Simulation summary

formula & symmetry & case & theory & remark & result & experiment \\
\hline
ordered Ga$_{0.5}$Al$_{0.5}$P & #160 & neutral $\mathrm{Ga_{P}}$ center (next to 1 Al and 3 Ga), 28-atom cell & GGA-PBEsol & doubtful: the moment doesn't fit the electron count, so bands are partly filled on this k-mesh & M$_{tot}$ per cell 1.754 μB; largest local spin magnetic moment μ$_{spin}$ 0.268 μB & - \\
lithium silver bromide (LiAg$_{2}$Br$_{3}$) & #65 & (010)-oriented surface, 8.4 Å film & GGA-PBEsol & - & E$_{surf}$ 0.2 J/m² & - \\
MgCdSTe & R3m & - & GGA-PBEsol & - & lattice parameter a 4.308 angstrom; c 21.16 angstrom & - \\
rock-salt SnSe & Fm-3m & (110) surface, 10.5 Å film & WC & - & E$_{vac}$ − E$_{F}$ 4.0 eV & SnSe (Pnma): work function 3.9 eV \\
Mg4CdO5 & Immm & (010) surface, 6.5 Å film & GGA-PBEsol & - & mean NN distance 2.128 angstrom; slab thickness d between the centres of the outermost atoms 4.646 angstrom; shortest interatomic contact 2.071 angstrom & - \\
boron phosphide & - & (110) film, about 10 Å thick, with Sb for the outermost P & WC & - & density of electronic states g(E) within roughly 0.2 eV on either side of the Fermi level 0.181 states/eV per atom & - \\
titanium tantalum carbide (TiTa$_{3}$C$_{4}$) & #47 & $\mathrm{Nb_{Ta}}$ center (site 2 of 2), 1 in 12 & GGA-PBE & - & substitution energy 0.1 eV & - \\
Si3C2Ge & Imm2 & - & SevenNet-l3i5 (machine-learned potential) & - & mean atomic volume 14 Å3/atom & - \\
HfZrCN & #119 & - & PET-OMAD-S (machine-learned potential) & - & shear modulus (VRH average) 161.2 GPa; Hill-averaged Young's modulus 393.9 GPa; maximum zone-centre phonon frequency ω$_{max}$ of the modelled cell 616.3 cm^-1; excess enthalpy over a mechanical mixture of P4/mmm ZrHfN$_{2}$ and P4/mmm ZrHfC$_{2}$ -76.94 meV atom⁻¹ & - \\
magnesium cadmium oxide (MgCd$_{2}$O$_{3}$) & #156 & (11$\bar{2}$0)-oriented surface, 6.9 Å film & GGA-PBEsol & - & E$_{surf}$ 0.9 J/m² & - \\
hafnium carbide (Hf$_{8}$C$_{5}$) & #166 & - & GGA-PBEsol & - & density of electronic states g(E) within roughly 0.4 eV on either side of the Fermi level 0.398 states/eV per atom & - \\
AlMg$_{2}$N$_{2}$I & #119 & $\mathrm{Li_{Mg}}$ center (4-fold site), 1 in 10 & GGA-PBEsol & doubtful: the moment doesn't fit the electron count, so bands are partly filled on this k-mesh & M$_{tot}$ per cell 0.582 μB; largest local spin magnetic moment μ$_{spin}$ 0.066 μB & - \\